Simulation summary

hydroxyl-covered wurtzite-type ZnO(0001) bearing 5.6 bridge-bonded OH groups per square nanometer, C atom (bonded to H and 2 C; one of 5 alike) of intact adsorbed aniline, surface coverage 0.92 nm⁻²; r2SCAN ΔSCF on r2SCAN+rVV10 geometries (remark: not checked against measurements; the slab has an unscreened polarization field; a bond of the surface opens); C 1s binding energy shift referenced to the C bonded to H and 2 C in gas-phase C6H5NH2, average of 5 such atoms: -1.47 eV; initial-state part of the C 1s shift (relative to C bonded to H and 2 C in gaseous aniline, a mean over 5 such atoms): -0.06 eV; final-state (screening) part of the C 1s shift (relative to C bonded to H and 2 C in gaseous aniline, a mean over 5 such atoms): -1.41 eV
hydroxylated monoclinic HfO2(001), with 7.6 bridging OH per nm², C atom (in C5HF6O2; bonded to H and 2 C) of reacted hexafluoroacetylacetone (enol) (split into C5HF6O2 (on Hf) and H (on O)), coverage 0.95 per nm²; HSE06 ΔSCF on r2SCAN+rVV10 geometries (remark: not checked against measurements; other products may be lower); C 1s binding energy minus that of C attached to H and 2 C in gas-phase hexafluoroacetylacetone: -1.97 eV